| Compound | Space group | System | Theory | Remark | Net spin on the atom (in its Voronoi cell) [electrons] |
|---|---|---|---|---|---|
| monoclinic HfO2 | P21/c | Ba on Hf's site next to Zr on Hf's site, charge -1, spin 1/2, about C1 symmetry, nucleus: Hf with 7 O at 2.00 to 2.74 Å, 2.74 Å from the atom with the most spin | DD-PBE0 on HSE06 geometries | this charge is never the stable one | -0.010 |